{"formula": "Ge2 Hf1 O8 Sn1(100) surface", "sg": "Imm2, #44", "case": "thickness t = 9.8 Å", "xc": "r2SCAN+D3(BJ)", "ionization potential [eV]": 7.38}
{"formula": "Ag2ZnAsS4", "sg": "I-4", "xc": "GGA-PBEsol", "energy of formation [eV per atom]": -0.19}